| Compound | Symmetry | Case | Theory | Remark | Hole mass (harmonic mean over directions) [m_e] |
|---|---|---|---|---|---|
| HgPNI2 | Amm2 | at 1 GPa | rev-vdW-DF2 | doubtful | 0.914 |
| orthorhombic iron disulfide | - | biaxial ε∥ = +2%, (001) plane | DFT-PBEsol | doubtful | 0.861 |
| CdZn3S3Se | Pm | - | WC | - | 0.348 |
| Pb2YNbO6 | Fm-3m | - | DFT-r2SCAN | doubtful | 1.710 |